DFT results

I1 Na3 O6 Rb2 [C2/m, #12] / r2SCAN / electron density of states mass 0.49 m_e / effective density of conduction states at 300 K 8.7e+18 per cm³ / distance to the next conduction band 2.98 eV / hole mass 9.8 m_e / hole density of states mass 13 m_e / effective density of valence states at 300 K 1.1e+21 per cm³
RhPt2Zn [P4/mmm] / r2SCAN / permittivity at 633 nm (ε1) -9.2 / permittivity at 633 nm (ε2) 26
Ti5CuSn3 [P63/mcm] / r2SCAN / field gradient Vzz (Cu) -1.13 ×10²¹ V/m² / field gradient's asymmetry (Cu) 0.00 / quadrupole coupling size (Cu) 6.02 MHz / highest NQR line (Cu) 3.01 MHz / field gradient Vzz (Sn) 8.51 ×10²¹ V/m² / field gradient's asymmetry (Sn) 0.85
Pt3 Ti1 [P6₃/mmc, #194] / r2SCAN / electrons per atom (filled shells, Ti 3d) 2.8 / band centre from the Fermi level (filled shells, Ti 3d) -3.08 eV / electrons per atom (filled shells, Pt 5d) 8.9 / band centre from the Fermi level (filled shells, Pt 5d) -3.91 eV
C1 Se2 Te3 Y6 [C2/m, #12] / r2SCAN+rVV10 / field gradient Vzz (C) 0.14 ×10²¹ V/m² / field gradient's asymmetry (C) 0.12 / field gradient Vzz (Se) -2.96 ×10²¹ V/m² / field gradient's asymmetry (Se) 0.08
B1 La2 Pd4 Rh2 [P4/mmm, #123] / r2SCAN / states at the Fermi level per eV per atom of its element (La 5d) 0.18 / states at the Fermi level per eV per atom of its element (La 4f) 0.023 / states at the Fermi level per eV per atom of its element (Rh 4d) 0.14 / states at the Fermi level per eV per atom of its element (Pd 4d) 0.060 / states at the Fermi level per eV per atom of its element (B 2p) 0.29
Ca1 Fe1 O14 P4 V1 [P1, #1] / r2SCAN+U / electron mass (at 11° from [11−1]) 40 m_e / electron mass (at 30° from [1−11]) 48 m_e
Pd8Pt2Bi [C2/m] / r2SCAN (remark: metallic, and in good metals electrons carry most of the heat) / bulk over shear modulus 4.60 / longitudinal sound speed 4.11 km/s / transverse sound speed 1.69 km/s / mean sound speed 1.91 km/s / Debye temperature 227 K / minimum lattice thermal conductivity 0.66 W/(m K)
Au1 O6 Pt1 Te1 [C2/c, #15] / r2SCAN / hole mass (at 26° from a) 1.7 m_e / hole mass (along [101]) 2.9 m_e / hole mass (along b) 6.3 m_e
Cs2DyErSe4 [P-3m1] / r2SCAN+rVV10 (remark: 4f levels left out) / energy above hull 0.0 meV/atom / density 6.03 g/cm³
Cr1 La1 O6 Sn1 Sr1 [Pc, #7] / r2SCAN+U / shear modulus 87.9 GPa / Young's modulus 226 GPa / Poisson ratio 0.28 / density 6.51 g/cm³ / hydrostatic bulk modulus 173 GPa / universal anisotropy index 0.04
Ti2IrGa [Cmmm] / r2SCAN / unscreened plasma energy of free electrons 4.35 eV / least unscreened plasma energy over polarisations 3.37 eV / lowest plasmon 16.61 eV / sunlight absorbed by an opaque piece 42 % / daylight through a 10 nm film 20 % / width of hyperbolic range 0.00 eV
Zn2CoPoO6 [C2/c] / r2SCAN+U / other spins edge below the valence band top 0.11 eV / other spins edge above the conduction band bottom 0.02 eV
C15H12ClNO5 [P-1] / r2SCAN+rVV10 / nearest neighbours (H–O) 1.01 Å / nearest neighbours (C–H) 1.08 Å / nearest neighbours (C–O) 1.22 Å / nearest neighbours (O–N) 1.22 Å / nearest neighbours (C–C) 1.38 Å / nearest neighbours (C–Cl) 1.72 Å
Co6 Fe5 Zn1 [Immm, #71] / r2SCAN / electrons per atom (filled shells, Fe 3d) 6.7 / band centre from the Fermi level (filled shells, Fe 3d) -3.17 eV / electrons per atom (filled shells, Co 3d) 7.8 / band centre from the Fermi level (filled shells, Co 3d) -2.43 eV / electrons per atom (filled shells, Zn 3d) 10 / band centre from the Fermi level (filled shells, Zn 3d) -7.29 eV
La3GaSi2 [Pnma] / r2SCAN / mean Bader charge (La) 1.23 e / mean Bader charge (Ga) -0.69 e / mean Bader charge (Si) -1.50 e